formula  symmetry  theory  remark  energy of mixing from KCdFCl2 and KCdFBr2 in the P21/m structure [meV/atom]
KCdFBrCl  Pm  PBEsol+D3  doubtful: it includes the strain energy of another functional's geometry  1.989